Calculated properties

At the HSE06 hybrid DFT level, ordered NaGaS1.5Se0.5 (space group C2, monoclinic) shows a formation energy of -1.1 eV/atom.
At the WC level, Mg3Y6Al2In (space group Immm) (+4.5% shear strain between [010] and [001]) shows a density of states within about 0.4 eV of the Fermi level of 0.655 states/eV per atom.